First-principles data

With r2SCAN+rVV10 on rescaled rev-vdW-DF2 geometries, we obtain for a layer of atomic N on the Si-terminated hexagonal MoSi2(10-11) surface (θ_N = 9.8 atoms/nm²) (remark: the same calculation in rev-vdW-DF2 missed its lab check on pure metals; the layer reconstructs the surface, and other reconstructions may be lower) a mean adsorption energy per N atom (N taken from gaseous NH3 minus 3/2 H2, negative if exothermic) of 0.08 eV.
Calculations on a layer of atomic nitrogen on the (111) surface of molybdenum (θ_N = 9.7 atoms/nm²) with r2SCAN+rVV10 on rescaled rev-vdW-DF2 geometries (remark: the same calculation in rev-vdW-DF2 missed its lab check on pure metals; the layer reconstructs the surface, and other reconstructions may be lower) yield a mean adsorption energy per N atom (N taken from gaseous NH3 minus 3/2 H2, negative if exothermic) of -0.48 eV.